DFT results

Crystal & Symmetry & Case & Theory & 50% quantile of the κL-weighted phonon frequency distribution for a 100 nm grain size [cm⁻¹] & 90% quantile of the κL-weighted phonon frequency distribution for a 100 nm grain size [cm⁻¹] \\
\hline
ullmannite-type BiIrTe & - & at 600 K & DFT-r2SCAN & 59 & 116 \\
O13Sc2Te5 & P-1 & at 300 K & r²SCAN+rVV10 & 44 & 182 \\
Ba4Mn3O10 & Cmce & at 600 K & r²SCAN+U & 62 & 372 \\
Cr3NaO8 & C2/m & at 300 K & r²SCAN+U & 84 & 316 \\
CrV2S6 & P2/c & at 600 K & r²SCAN+rVV10 & 51 & 114 \\
CuIn5Te8 & P-42m & at 600 K & r²SCAN+rVV10 & 30 & 56 \\
Ga2S5Sr2 & Pbca & at 300 K & DFT-r2SCAN & 37 & 97 \\
MgO6PdPt2 & Cmmm & at 300 K & DFT-r2SCAN & 114 & 267 \\
Ni2O7Y2 & Fd-3m & at 600 K & r²SCAN+U & 106 & 337 \\
CaBO2(OH) & P21/c & at 600 K & DFT-r2SCAN & 84 & 230 \\
CrNiO5P & C2/c & at 300 K & r²SCAN+U & 128 & 267 \\
zincochromite (zinc chromite) & - & at 300 K & r²SCAN+U & 123 & 274 \\